First-principles data

We ran vdW-DF on Na2CuF4 in P21/c (biaxial ε∥ = -1.2%, (010) plane) and found that its largest local spin magnetic moment μ_spin is 0.669 μ_B, its E_strain is 1.020 meV per atom and its mean in-plane stress σ∥ (positive = tensile) is -0.923 GPa.

When ScFeCr2O6 in R3 is calculated with DFT (r2SCAN) (remark: not the ground state), the largest local spin magnetic moment μ_spin is 4.136 μ_B and the median energy of optical transitions is 6.160 eV.

When Li2MnZrSe4 in P2/m (spins antiparallel between neighbouring (010) planes) is calculated with hybrid DFT (HSE06), the largest local spin magnetic moment μ_spin is 4.476 μ_B.

When ScMnSe3 in Pnma is calculated with hybrid DFT (HSE06), the largest local spin magnetic moment μ_spin is 4.137 μ_B.

We ran hybrid DFT (HSE06) on KErO2 in R-3m and found that its largest local spin magnetic moment μ_spin is 2.955 μ_B.

When Li4MnVP3O12 in P1 is calculated with hybrid DFT (HSE06), the largest local spin magnetic moment μ_spin is 4.608 μ_B.

We ran hybrid DFT (HSE06) on Zr4CrN5 in R-3m and found that its largest local spin magnetic moment μ_spin is 2.673 μ_B.

We ran hybrid DFT (HSE06) on CuAl2O4 in Fd-3m (+1% uniaxial deformation along [001], cell otherwise fixed) and found that its largest local spin magnetic moment μ_spin is 0.773 μ_B.

When RbCrSnSe4 in P1 (P1 configuration, 67% heteroatomic pairs) is calculated with DFT (PBEsol), the largest local spin magnetic moment μ_spin is 2.685 μ_B and the energy per atom referenced to the Pm atomic arrangement is 4.285 meV per atom.

We ran DFT (r2SCAN) on Ba2MnO3 in P-3m1 and found that its largest local spin magnetic moment μ_spin is 4.541 μ_B.

We ran OFR2 on Li2SrCrO4 in I-42m and found that its largest local spin magnetic moment μ_spin is 1.752 μ_B.

We ran TASK on TlAgMnSnI6 in R3 and found that its largest local spin magnetic moment μ_spin is 4.535 μ_B.

We ran PBEsol+SOC on inverse Heusler Mn2CoAl in F-43m (remark: doubtful) and found that its largest local spin magnetic moment μ_spin is 2.424 μ_B and its highest atom-resolved orbital moment mL in absolute value is 0.035 μ_B.

When CuNi2IO6 in R3 is calculated with vdW-DF2 (remark: doubtful: the cells may be in different spin or electronic states, so their differences needn't come from the stated change), the largest local spin magnetic moment μ_spin is 1.312 μ_B.

We ran HSE06+D3 on FeGaI6 in Cm (under 2 GPa pressure) and found that its largest local spin magnetic moment μ_spin is 3.791 μ_B.

We ran mBEEF on C14H24N2NiO15P4 in C2/c and found that its largest local spin magnetic moment μ_spin is 1.681 μ_B.

When Sc2CoCrO6 in R-3 is calculated with BEEF-vdW, the largest local spin magnetic moment μ_spin is 2.677 μ_B.

We ran DFT (PBEsol) on CaCrCoC2 in I-4m2 (spins up-up-down) (remark: doubtful) and found that its largest local spin magnetic moment μ_spin is 0.225 μ_B.

When CdGd3O in R-3m (-1% uniaxial strain along [0001]) is calculated with HISS, the largest local spin magnetic moment μ_spin is 7.080 μ_B.

We ran hybrid DFT (HSE06) on MgCoO2 in Pmmm and found that its largest local spin magnetic moment μ_spin is 2.623 μ_B.

We ran PBE+U on Sr2YCo3O8 in I4/mcm and found that its largest local spin magnetic moment μ_spin is 2.870 μ_B.

We ran DFT (PBEsol) on MnWB in P4/mbm (remark: doubtful) and found that its largest local spin magnetic moment μ_spin is 0.884 μ_B.

We ran LDA+U on CrSeBr in C2/m (magnetic moments in a 120° spiral) and found that its largest local spin magnetic moment μ_spin is 3.073 μ_B and its relative energy (ferromagnetic start = 0) is 102.6 meV per Cr atom.

When GdGaO3 in Pm-3m (on the lattice of LaGaO3) is calculated with DFT (LDA), the largest local spin magnetic moment μ_spin is 6.873 μ_B.

We ran LDA+U on KMnVF6 in P312 (biaxial ε∥ = -1%, (0001) plane) and found that its largest local spin magnetic moment μ_spin is 4.661 μ_B.

We ran r²SCAN+D3(BJ) on CuS2C2O6F6 in P-1 (-1.5% uniaxial deformation along [010], cell otherwise fixed) and found that its largest local spin magnetic moment μ_spin is 0.742 μ_B, its E_strain is 0.827 meV per atom and its axial stress under uniaxial loading (tensile positive) is -0.616 GPa.

We ran hybrid DFT (HSE06) on CrAg3S4 in P-43m and found that its largest local spin magnetic moment μ_spin is 2.191 μ_B.

When NiB2O4 in C2/c (up-up-down-down spin configuration) is calculated with WC, the largest local spin magnetic moment μ_spin is 1.577 μ_B and the ΔE with respect to the FM-start solution is -0.128 meV per Ni atom.

When KTiTe2 in R3m is calculated with DFT (r2SCAN), the largest local spin magnetic moment μ_spin is 0.986 μ_B.

We ran TASK on PrSCl in P4/nmm (shear strain of +1.2% between the [110] and [001] directions) and found that its largest local spin magnetic moment μ_spin is 1.881 μ_B.

When NpCuPO in P4/nmm (+2.4% axial strain in the [001] direction) is calculated with hybrid DFT (HSE06), the largest local spin magnetic moment μ_spin is 3.076 μ_B.

When Ba2CrNbO6 in Fm-3m is calculated with PBEsol+SOC (remark: not the ground state), the largest local spin magnetic moment μ_spin is 2.625 μ_B and the highest atom-resolved orbital moment mL in absolute value is 0.037 μ_B.